Calculations on K<sub>2</sub>Mg<sub>2</sub>Si<sub>2</sub>O<sub>7</sub> in No. 162 with strained cells' stresses (r2SCAN) yield a longitudinal elastic modulus (AMSET input) of 234 GPa. Calculations on Co<sub>3</sub>PdO<sub>6</sub> in No. 10 with DFT (r2SCAN) yield a mass per unit volume of 6.47 g/cm^3, a decomposition energy (negative if stable) of 117 meV per atom and an E<sub>coh</sub> per atom of 4.54 eV/atom. With DFT (PBEsol), we obtain for Sc5SiSe4 in I4/m (wavelength: 633, thickness: 10) a colour coordinate b* of 4, a C*<sub>ab</sub> of 5, a fraction of incident solar radiation absorbed by a flat surface of 54 %, a T<sub>vis</sub> (daylight, 10 nm thick film) of 40 %, a hyperbolic bandwidth of 0.00 eV and a reflectance contrast between polarisations at 633 nm of 5 points. In experiments on La2S3 (Pnma), the formation enthalpy is -1287 kJ/mol (orthorhombic). With DFT (r2SCAN), we obtain for La<sub>2</sub>S<sub>3</sub> in No. 62 a formation energy of -2.5 eV/atom. With hybrid DFT (HSE06), we obtain for Sc<sub>4</sub>GeTe<sub>4</sub> in No. 12 a MFP below which phonons contribute 50% of κ<sub>lat</sub> at 300 K (HSE06, BTE) of 56.6 nm, a 4ph share of the total scattering rate of heat-carrying phonons at 300 K (HSE06 phonon BTE) of 4.8 % and a κ<sub>L</sub> enhancement of the isotopically pure crystal over natural abundance at 300 K in HSE06 of 1.96 %. Calculations on Cd<sub>4</sub>Te<sub>3</sub>Se in No. 25 with DD-r2SCANH with spin-orbit coupling yield a computed VBM–CBM gap of 1.5 eV. With DFT (r2SCAN), we obtain for TiCo<sub>4</sub>Ga<sub>3</sub> in No. 139 a shear modulus G of 101 GPa and a Young's modulus of 255 GPa. With r2SCAN's bands fitted to HSE06's (with spin-orbit coupling), we obtain for Cd<sub>4</sub>BeSe<sub>5</sub> in No. 82 an E<sub>g</sub> of the adopted band structure in HSE06 with spin-orbit interaction of 1.84 eV. Calculations on Y<sub>2</sub>Ga<sub>3</sub> in No. 139 with DFT (r2SCAN) yield a compression modulus of 69 GPa. Calculations on Sr<sub>3</sub>Si<sub>2</sub>As<sub>4</sub> in No. 15 with hybrid DFT (HSE06) yield a computed VBM–CBM gap of 1.5 eV. Calculations on Tl4MgCl6 in Im-3m with r2SCAN+rVV10 yield a mean atomic volume of 33 Å3/atom. With DFT (r2SCAN), we obtain for YRhGa in No. 62 a mass per unit volume of 7.68 g/cm^3, a decomposition energy (negative if stable) of -44 meV per atom, an E<sub>coh</sub> per atom of 5.07 eV/atom and a Fermi-level density of states of 0.56 per eV per atom. With r2SCAN+rVV10, we obtain for the (100) facet of Zr<sub>3</sub>SiO<sub>8</sub> in No. 121 a surface energy σ of 1.7 J/m^2. Calculations on La<sub>3</sub>Mn<sub>4</sub>Sn<sub>4</sub> in No. 71 with DFT (r2SCAN) yield a hyperbolic bandwidth of 0.00 eV, a C*<sub>ab</sub> of 3, a L* colour parameter of 76.1, an a* of -2, a colour coordinate b* of 2 and a smallest eigenvalue of the plasma frequency tensor of 1.36 eV. Calculations on TiIn in P4/mmm with DFT (r2SCAN) yield a formation energy of -0.3 eV/atom. With DFT (r2SCAN), we obtain for MgNb4O10 in P1 a largest eigenvalue of κ<sub>lat</sub> (r2SCAN, phonon BTE, T = 300 K) of 7.38 W/m-K.